* free-standing HfO2 slab (parent phase: polar orthorhombic Pca21, orientation: (010), cation layers: 4), P ∥ c, 2 H2O(ads) per face, 26 Å² cell: one-shot HSE06 on r2SCAN+rVV10 orbitals and geometries (remark: the same calculation in r2SCAN+rVV10 missed its lab check; the bare film is only metastable) energy change from the bare film (per H2O taken up, negative if favorable) -1.633 eV
* free-standing ZrO2 slab (parent phase: polar orthorhombic Pca21, orientation: (001), cation layers: 6), P along c, adsorption of 1 NH2⁻ on the P+ surface and 1 H⁺ on the P− surface per 27 Å²: HSE06 on r2SCAN+rVV10 geometries (remark: not checked against measurements; rough, as the bare film leaves this phase) energy change from the bare film (per pair of charges put on the faces, taking up NH3, negative if favorable) 0.184 eV